Calculated properties

RPBE on r2SCAN geometries run on V at an Ti site in a-Ti47N33O20, site average (remark: not checked against measurements; a learned potential made the glass; sites were chosen for an easy hop of the host's atom) finished: defect-pair binding energy with a neighbouring V_Ti (positive: attractive, negative: repulsive) = -0.12 eV, energy barrier for hopping into an adjacent Ti vacancy = 1.02 eV, ΔEa vs Ti self-diffusion, vacancy hop (barrier difference − binding) = 0.19 eV
r²SCAN run on P substituting for Ti in amorphous Ti42C17N41, site average (remark: not checked against measurements; a learned potential made the glass; only 2 sites gave a value; sites were chosen for an easy hop of the host's atom) finished: defect-pair binding energy with a neighbouring V_Ti (positive: attractive, negative: repulsive) = 0.80 eV
PBEsol on r2SCAN geometries run on Be on Ti's site in amorphous Ru50Ti50, mean over sites (remark: not checked against measurements; a learned potential made the glass; only 1 site gave a value; sites were chosen for an easy hop of the host's atom) finished: defect-pair binding energy with a neighbouring V_Ti (positive: attractive, negative: repulsive) = 0.23 eV, energy barrier for hopping into an adjacent Ti vacancy = 0.90 eV
r²SCAN run on Ag substituting for Ti in amorphous Ti47N33O20, site average (remark: not checked against measurements; a learned potential made the glass; some hops don't start from their lowest state; some hops differ from the host atom's; only 2 sites gave a value; sites were chosen for an easy hop of the host's atom) finished: defect-pair binding energy with a neighbouring V_Ti (positive: attractive, negative: repulsive) = -0.25 eV
RPBE on r2SCAN geometries run on Zr substituting for Ti in amorphous Ti35Al15N50, site average (remark: not checked against measurements; a learned potential made the glass; some hops don't start from their lowest state; only 2 sites gave a value; sites were chosen for an easy hop of the host's atom) finished: defect-pair binding energy with a neighbouring V_Ti (positive: attractive, negative: repulsive) = 0.11 eV, ΔEa vs Ti self-diffusion, vacancy hop (barrier difference − binding) = -0.44 eV
r²SCAN run on W on Ti's site in amorphous TiSi, mean over sites (remark: not checked against measurements; a learned potential made the glass; only 2 sites gave a value; sites were chosen for an easy hop of the host's atom) finished: defect-pair binding energy with a neighbouring V_Ti (positive: attractive, negative: repulsive) = -0.13 eV, ΔEa vs Ti self-diffusion, vacancy hop (barrier difference − binding) = 0.53 eV
PBEsol on r2SCAN geometries run on Pd substituting for Ti in amorphous Ti47N33O20, site average (remark: not checked against measurements; a learned potential made the glass; only 2 sites gave a value; sites were chosen for an easy hop of the host's atom) finished: defect-pair binding energy with a neighbouring V_Ti (positive: attractive, negative: repulsive) = -0.44 eV, ΔEa vs Ti self-diffusion, vacancy hop (barrier difference − binding) = -0.35 eV